Compound  Space group  Case  Functional  Compression modulus [GPa]
NiGa3  Cmmm, #65  -  r2SCAN  103
HfVN  P4/nmm, #129  -  r2SCAN  247
Ta2Nb2Pd  Fmmm, #69  -  r2SCAN  192
Gd3B2N4  Immm, #71  -  r2SCAN  165
Re2BeSi3  I41md  -  r2SCAN  253
Sc2MgCu2  C2/m, #12  NM calculation  r2SCAN  65
BaMgPb  P4/nmm, #129  -  r2SCAN  31
EuMoO3  Pm-3m  -  PBE  183